Computed values

When the reaction MoCl5 → MoCl4* + Cl* at a full inhibitor layer of methanethiol (bound by MeSH → CH3S* + ½ H2; 8.1 per nm²), less one molecule per cell, on clean tungsten (110) surface (1.48 nm² cell) is calculated with rev-vdW-DF2//r2SCAN+rVV10 (remark: not checked against measurements; a product has no bond to the surface, and might desorb; the reference layer relaxed to a lower form), the reaction energy (from the separated reactants to the adsorbed products) is -1.28 eV.
We ran r2SCAN+rVV10//rev-vdW-DF2 on loss of one H atom from adsorbed CH3CH2CH2CH to the surface, forming CH3CH2CH2C* and H*, on Al-terminated CuAl2(001) (θ phase) (remark: not checked against measurements) and found that its reaction energy (each species adsorbed separately) is 0.57 eV.
When the reaction Ru(tmm)(CO)3 → Ru(tmm)(CO)2* + CO (Ru(tmm)(CO)3 = tricarbonyl(trimethylenemethane)ruthenium) at a full inhibitor layer of HCOOH (bound by HCOOH + OH* → CHO2* + H2O; 4.1 per nm²) on a-SiO2 with an OH site density of 4.1 sites/nm² (1.45 nm² cell) is calculated with HSE06-D3(BJ)//r2SCAN+rVV10 (remark: not checked against measurements; one patch of a glass that a learned potential made; the separated products may be too high; the slab has a lower form), the reaction energy (from the separated reactants to the separated products) is 1.37 eV.
When the reaction AlMe2(OiPr) → C5H12AlO* + H* (by C-H scission; AlMe2(OiPr) = isopropoxodimethylaluminium) on clean cobalt (0001) surface (0.84 nm² cell) is calculated with optB88-vdW//r2SCAN+rVV10 (remark: not checked against measurements), the reaction energy (from the separated reactants to the adsorbed products, with the surface annealed) is -2.18 eV.
We ran HSE06-D3(BJ)//r2SCAN+rVV10 with a ωB97M-V cluster correction on the reaction GeH3* + H* → GeH2* + H2(g) (elimination from an adsorbed fragment; the group's H leaves with the other site's H) at the two atoms of one dimer (Ge-GeH3 and Ge-H) on otherwise H-covered Ge(001)-2×1 (2.56 nm² cell) (remark: not checked against measurements; the path's product lies well above the lowest) and found that its reaction energy (to the separated products) is 1.79 eV, its reaction energy (to the adsorbed products, before desorption) is 1.74 eV and its desorption energy of the gaseous product is 0.05 eV.
When the reaction AlH2(Cp)* → AlH2* + (Cp)* on Al/Co-terminated CoAl(110) is calculated with RPBE//rev-vdW-DF2 (remark: this method puts whole depositions too far uphill), the reaction energy (each species adsorbed separately) is 0.17 eV.
When the reaction Ti(HI)(NH)I3* → Ti(NH)I3* + HI* on N/Ti-terminated TiN(100) is calculated with RPBE//rev-vdW-DF2 (remark: this method puts whole depositions too far uphill), the reaction energy (each species adsorbed separately) is -0.04 eV.
We ran RPBE//rev-vdW-DF2 on the reaction HCOOH* + Cl* → HCOO* + HCl* on Mo(110) precovered with 5.3 Cl per nm² (1.12 nm² cell) (remark: not checked against measurements; the layer rearranges into a higher form than its reference, and a lower one may exist; an adsorbed state may be short-lived) and found that its reaction energy (each species adsorbed separately) is 0.34 eV.
When the reaction Ru(tmm)(CO)3 → Ru(tmm)(CO)2* + CO (Ru(tmm)(CO)3 = tricarbonyl(trimethylenemethane)ruthenium) at a full inhibitor layer of trimethoxy(propyl)silane (bound by Si(nPr)(OMe)3 + H* → SiC5H13O2* + CH4O; 2.0 per nm²), less one molecule per cell, on OH-terminated a-WO3 (4.1 OH/nm²) as a model for tungsten native oxide (1.46 nm² cell) is calculated with optB88-vdW//r2SCAN+rVV10 (remark: not checked against measurements; one patch of a glass that a learned potential made), the reaction energy (from the separated reactants to the separated products) is 0.89 eV.
When the reaction (Cp)* → CHCHCHCHCH* on Rh(111) precovered with 4.0 CO per nm² (1.01 nm² cell) is calculated with r2SCAN+rVV10//rev-vdW-DF2 (remark: not checked against measurements; the slab's lower magnetic state isn't used), the reaction energy (each species adsorbed separately) is 0.45 eV.
We ran RPBE//rev-vdW-DF2 on the formation of MoCl3* and NH* from Mo(NH)Cl3* on the Mo/N-terminated (001) facet of β-phase Mo2N (remark: this method puts whole depositions too far uphill; the program warned about an electronic state) and found that its reaction energy (each species adsorbed separately) is 0.49 eV.
We ran HSE06-D3(BJ)//r2SCAN+rVV10 on the reaction OH* + imidazole → N2C3H3* + H2O on a-HfO2 with an OH site density of 6.7 sites/nm² (1.19 nm² cell) (remark: not checked against measurements; one patch of a glass that a learned potential made) and found that its reaction energy (from the separated reactants to the adsorbed products) is -0.97 eV and its reaction energy (from the separated reactants to the separated products, with the surface annealed) is 0.52 eV.
We ran r2SCAN+rVV10//rev-vdW-DF2 on the reaction WOI* → WI* + O* on Si-terminated tetragonal WSi2(112) (remark: this method puts whole depositions too far uphill; the surface itself rearranges) and found that its reaction energy (each species adsorbed separately) is 0.03 eV.
When the elementary step NHN* + * → NH* + N* on Ru(10-15) is calculated with r2SCAN+rVV10//rev-vdW-DF2 (remark: not checked against measurements), the reaction energy (each species adsorbed separately) is -1.31 eV.
We ran ωB97M-V//r2SCAN+rVV10 on the reaction HfCl4 → HfCl3* + Cl* on hydroxyl-covered wurtzite ZnO(0001) (bridging OH coverage 5.6 nm⁻²) (1.08 nm² cell) (remark: not checked against measurements; the polar slab has an unscreened field) and found that its reaction energy (from the separated reactants to the adsorbed products) is -3.59 eV.
When Ta(NH3)Br2_ads → Ta(HBr)(NH2)Br_ads on TaN(10-11) (ε phase, N surface termination) is calculated with RPBE//rev-vdW-DF2 (remark: this method puts whole depositions too far uphill), the reaction energy (each species adsorbed separately) is 1.19 eV.